Computed values

TaWS2Se2 [R3m], Br substituting for Se (next to 3 W), 1 in 8; r2SCAN+D3(BJ); lattice constant a 3.315 Å; lattice constant c 37.06 Å; mean distance from the doped site to its 3 nearest neighbours 2.605 Å; change in volume per atom -1.365 %